## ordered Sn0.75Si0.25C in P-43m
AM05 results
remark: doubtful: it includes the strain energy of another functional's geometry
enthalpy of mixing ΔH_mix from the F-43m end members SiC and SnC: 62.34 meV per atom